Simulation summary

At the HSE06 level, B₂KO₆P (P1̄) shows a calculated band-gap energy of 6.92 eV.
According to r2SCAN+rVV10, the (001) surface of Nb4CrN5 (I4/m) (8.6 Å film) (remark: doubtful: it includes the strain energy of another functional's geometry) has a surface energy of 1.78 J/m^2.
At the PBEsol level, C₅Ta₃Zr₂ (I4/mmm) shows an electronic density of states near the Fermi level (within about 0.4 eV) of 0.283 states/eV per atom.
According to HSE06, a (001) film of LiYbO2 (about 7 Å thick) has a work function of 4.27 eV.
At the PBEsol level, Ni substituting for Pt (10-fold site) in MoPt2Si3 (Pmc21) (1 in 8) shows an electronic density of states near the Fermi level (within about 0.4 eV) of 0.230 states/eV per atom.
According to PBEsol, germanium replacing titanium in titanium disilicide (P3₂12) (1 of 9 replaced) has an energy of substitution of 3.85 eV.
At the PBEsol level, Au₄Ca₂MgSr (R3̄m) (remark: without LO-TO splitting) shows a top zone-centre optical mode of 245 cm⁻¹.
According to PBEsol, silicon replacing arsenic in AlAs₂B₂P (Imm2) (1 of 18 replaced) has an energy of substitution of 0.80 eV.
At the PBEsol level, the (001) surface of CeRuSn (C2/m) (14.4 Å film) shows a work function of 4.16 eV.
At the r2SCAN level, a neutral platinum vacancy defect (site 2 of 3) in ordered CaPt₂Ga₁.₅Al₀.₅ (P4̄m2) (30-atom supercell) shows an electronic density of states near the Fermi level (within about 0.4 eV) of 0.431 states/eV per atom.
At the r2SCAN level, the (11-20) surface of AlB2 (P6/mmm) (6.0 Å film) shows an electronic density of states near the Fermi level (within about 0.2 eV) of 0.226 states/eV per atom.
At the r2SCAN level, ordered In₁.₅Ga₂.₅C₃ (Pm) shows an a-axis lattice constant of 6.307 Å, a b of 3.465 Å, a c-axis length of 9.612 Å, a theoretical density of 6.253 g/cm³, an average nearest-neighbor distance of 2.042 Å and an angle between the a and c axes of the conventional cell of 104.7 °.
At the LDA level, Ca2PtAl3 (P63/mmc) shows an electronic density of states near the Fermi level (within about 0.4 eV) of 0.376 states/eV per atom.
According to SevenNet-0 (machine-learned potential), a neutral Sn vacancy in LaAg2Sn2 (I4/mmm) (25-atom cell, from the pure elements) (remark: doubtful) has an energy of formation of 0.37 eV.
At the PBEsol level, the (110) Ir₃Rh₂ surface (I4/mmm) (5.7 Å slab) shows a surface energy of 3.13 J/m^2.
According to PBEsol, CuGeSiTi (P4/nmm) has an electronic density of states near the Fermi level (within about 0.2 eV) of 0.503 states/eV per atom, a GH of 90.19 GPa, an aggregate Young's modulus Y (VRH) of 222.8 GPa, an elastic stiffness coefficient c11 of 241.7 GPa, an elastic stiffness coefficient c12 of 114.2 GPa and an elastic stiffness coefficient c13 of 88.09 GPa.
At the HSE06 level, La6IrCo (R-3) (remark: doubtful: it includes the strain energy of another functional's geometry) shows a formation enthalpy of -0.22 eV atom⁻¹.
According to LDA, the (111) Ni₃Rh surface (Pm3̄m) (8.2 Å slab) has a spin polarisation in the vicinity of the Fermi level of -41.22 % and a largest on-site spin moment of 0.666 μB.
According to LDA, Bi substituting for Ge (site 2 of 2) in Zn3Ga2Ge3N8 (Cmm2) (1 in 6) (remark: doubtful: it includes the strain energy of another functional's geometry) has an energy of substitution of 3.82 eV.
According to HSEsol, a slab cut parallel to the (101̄0) plane of Ni₃V (≈8 Å thick, Ni → Cu substitution at the outermost Ni sites) has an electronic density of states near the Fermi level (within about 0.2 eV) of 0.433 states/eV per atom.
According to PBEsol, the (0001) Ba₃CrN₃ surface (P6₃/m) (13.5 Å slab) has a work function of 2.22 eV.
At the HSE06 level, the (110) CGeSi surface (I4₁md) (4.7 Å slab) shows a calculated band-gap energy of 1.11 eV.
At the PBEsol level, the (001) surface of Hf3CoGe2 (Pnma) (15.4 Å film) shows an electronic density of states near the Fermi level (within about 0.2 eV) of 0.760 states/eV per atom.
According to r2SCAN, a neutral scandium vacancy defect (next to 7 Ir, 1 Pt and 6 Sc) in Ir₅PtSc₆ (Cmmm) (36-atom supercell) has an average nearest-neighbor outward relaxation at the defect site of -0.023 Å and a largest displacement magnitude among host-lattice atoms of 0.151 Å.
According to HSE06, a neutral In vacancy (site 1 of 4) in In4Ga2P5As (Cm) (36-atom cell) (remark: doubtful: the moment doesn't fit the electron count, so bands are partly filled on this k-mesh) has a calculated largest energy gap near the Fermi level of 0.488 eV, a calculated E_LUMO − E_HOMO of 0.000 eV, a net μ_spin per cell of 1.999 μB and a largest on-site spin moment of 0.341 μB.
According to HSE06, a neutral yttrium vacancy defect (site 2 of 3) in S₆Y₅ (C2/m) (33-atom supercell) has an electronic density of states near the Fermi level (within about 0.4 eV) of 0.264 states/eV per atom.
According to HISS, indium replacing tungsten (6-fold site) in a sheet of STeW (1 of 12 replaced) (remark: doubtful) has a calculated largest energy gap near the Fermi level of 0.871 eV and a calculated E_LUMO − E_HOMO of 0.871 eV.
According to r2SCAN, scandium niobate (Cmcm) has an onset of the high-absorption region (α ≥ 10/μm) of 4.942 eV, a reflectance at 589 nm of 12.65 %, a real part of the complex refractive index at 589 nm of 2.104, a 589 nm extinction coefficient of 0.000, a real part of the complex refractive index at 193 nm of 2.335 and a 193 nm extinction coefficient of 1.245.
According to vdW-DF3-opt1, neutral tantalum on the iridium site in IrTa₇ (Pm3̄) (32-atom supercell) has an electronic density of states near the Fermi level (within about 0.4 eV) of 0.964 states/eV per atom.
According to PBEsol, the (112̄0) O₃OsTl surface (R3̄) (10.9 Å slab) has a surface energy of 0.61 J/m^2.
According to r2SCAN+D3(BJ)+SOC, AlMoRh₂ (P4/mmm) has an electronic density of states near the Fermi level (within about 0.2 eV) of 0.328 states/eV per atom and a Fermi-surface average of vF of 5.877 10⁵ m/s.
According to BEEF-vdW, neutral copper on the gold site (site 1 of 2) in Au₃Ba₂Cu (Fmmm) (36-atom simulation cell, with respect to the elemental phases) (remark: doubtful: it includes the strain energy of another functional's geometry) has an energy of formation of 0.86 eV.